Simulation summary

Task: estimate the r2SCAN+rVV10 result for MgScAlO4 (space group P2/m).
Answer: ΔHf -3.44 eV/atom

Task: estimate the r2SCAN meta-GGA result for Y2GeAs (space group Cmcm).
Answer: ΔHf -1.38 eV/atom